Calculated properties

Crystal  Case  Theory  Total magnetic moment per cell [μB]  Largest atomic spin magnetic moment [μB]
ilmenite NbLiO3  iridium substituting for niobium, 1 out of 8  DFT-PBEsol  2  0.882